Calculated properties

r²SCAN gives La1 Pb1 Ru1 Si1 in P2₁/m (-1% uniaxial strain along [010]) an electronic density of states near the Fermi level (within about 0.2 eV) of 0.400 states/eV per atom, a strain energy Es of 0.835 meV per atom and a σ_uniaxial (tensile > 0) of -1.191 GPa.
GGA-PBEsol predicts that TaNbFe in Fmmm has an electronic density of states near the Fermi level (within about 0.2 eV) of 1.086 states/eV per atom, an arithmetic mean of the Voigt and Reuss shear moduli of 59.25 GPa, a modulus of elasticity (Hill average) of 163.4 GPa, a Poisson's ratio from the Hill-averaged bulk and shear moduli of 0.379, a polycrystalline longitudinal elastic wave velocity vl of 5.029 km s⁻¹ and a transverse sound velocity vt of the polycrystalline aggregate of 2.222 km s⁻¹.
GGA-PBEsol gives Y2Os2CGe2 in C2/m (on the lattice of Y2Fe2CGe2) an electronic density of states near the Fermi level (within about 0.2 eV) of 0.433 states/eV per atom.
SCAN+rVV10 predicts that Ba2FeZnN in P4/mmm (remark: not the ground state; doubtful) has an electronic density of states near the Fermi level (within about 0.2 eV) of 0.670 states/eV per atom.
HSE predicts that ZrCoGe2 in P4/nmm has an electronic density of states near the Fermi level (within about 0.2 eV) of 0.295 states/eV per atom.
HSE predicts that Au1 Cu2 In2 Ni1 Ti2 in P4̄m2 (on the lattice of Zr2AuNiCu2In2) has an electronic density of states near the Fermi level (within about 0.2 eV) of 0.260 states/eV per atom.
GGA-PBEsol predicts that MnCo2Ga3 in P4/mmm has an electronic density of states near the Fermi level (within about 0.2 eV) of 0.429 states/eV per atom, a spin polarisation of the electronic states near the Fermi level of -6.25 %, an arithmetic mean of the Voigt and Reuss shear moduli of 78.81 GPa, a modulus of elasticity (Hill average) of 205.7 GPa, a second-order elastic constant C11 of 289.6 GPa and a second-order elastic constant C12 of 107.3 GPa.
r²SCAN predicts that Al1 Fe2 Ta1 in P4/mmm (on the lattice of VFe2Al) has an electronic density of states near the Fermi level (within about 0.2 eV) of 0.264 states/eV per atom and a ⟨vF⟩ of 3.037 10⁵ m/s.
GGA-PBEsol predicts that Bi-I (remark: doubtful: the k-mesh, or the interpolation on it, may be too coarse) has an electronic density of states near the Fermi level (within about 0.2 eV) of 0.114 states/eV per atom.
DFT-LDA gives PtRhNiAl3 in P4mm (+2.4% uniaxial strain along [110], other dimensions held) an electronic density of states near the Fermi level (within about 0.2 eV) of 0.402 states/eV per atom.
HSE gives Cu1 Ni1 Si1 Sr1 in P6₃mc an electronic density of states near the Fermi level (within about 0.2 eV) of 0.329 states/eV per atom.
PBEsol+SOC predicts that Co4IrNiAl2 in Cmmm has an electronic density of states near the Fermi level (within about 0.2 eV) of 1.032 states/eV per atom, a maximum spin magnetic moment on a single atom of 0.598 Bohr magnetons and a highest atom-resolved orbital moment mL in absolute value of 0.030 Bohr magnetons.
HSE predicts that Ag1 Cu1 in P4/mmm (-2% uniaxial strain along [100]) (remark: doubtful: the k-mesh, or the interpolation on it, may be too coarse) has an electronic density of states near the Fermi level (within about 0.2 eV) of 0.227 states/eV per atom.
r²SCAN predicts that Al1 O4 W1 in Cmmm (+0.75% biaxial strain in the (001) plane) has an electronic density of states near the Fermi level (within about 0.2 eV) of 0.164 states/eV per atom, a strain energy Es of 1.858 meV per atom and a half-trace of the in-plane stress tensor (compression negative) of 3.927 GPa.
WC+SOC gives CaRuCuSi2 in I-4m2 (-0.5% biaxial strain in the (001) plane) an electronic density of states near the Fermi level (within about 0.2 eV) of 0.548 states/eV per atom.
r²SCAN gives Mg2IrO4 in P2/m an electronic density of states near the Fermi level (within about 0.2 eV) of 0.336 states/eV per atom, a spin polarisation of the electronic states near the Fermi level of -83.59 %, an arithmetic mean of the Voigt and Reuss shear moduli of 73.11 GPa, a modulus of elasticity (Hill average) of 187.8 GPa, a maximum spin magnetic moment on a single atom of 0.459 Bohr magnetons and a Poisson's ratio from the Hill-averaged bulk and shear moduli of 0.284.